cyclo[CH(O)CHCHCHCH](ads) → CHCHCHCH(CH)O(ads) on Mo(111) was studied in harmonic transition-state theory on r²SCAN+rVV10//rev-vdW-DF2 (remark: the same calculation in rev-vdW-DF2 missed its lab check on barriers), where its log10(kf/s⁻¹) at 200 °C equals 4.2, its log10(kf/s⁻¹) at 300 °C equals 5.8, its log10(kf/s⁻¹) at 400 °C equals 6.9 and its log10 of the reverse rate constant in s⁻¹ at 300 °C equals 2.7.